Calculated properties

Calculations on Cu2PtCl6 in R-3 with r2SCAN+rVV10 yield a volume per atom of 20.9 Å^3/atom.
Calculations on a configurationally random alloy of Ga<sub>0.625</sub>Fe<sub>0.375</sub>As in F-43m with r2SCAN yield a volume per atom of 22.4 Å^3/atom.